DFT results

Within CHGNet 0.3.0 (machine-learned potential), Ba₂CuAu intermetallic (P6₃/mmc, No. 194) (uniaxial strain ε = -1.5% along [11̄00]) (remark: without LO-TO splitting) is found to have a highest phonon wavenumber at q = 0 (without LO–TO splitting) of 121 cm⁻¹.
copper monoxide (P4₂/mmc, No. 131) (uniaxial strain ε = +1.2% along [001]) was studied in r2SCAN, where its mean lateral strain ε_lat equals -0.527 %.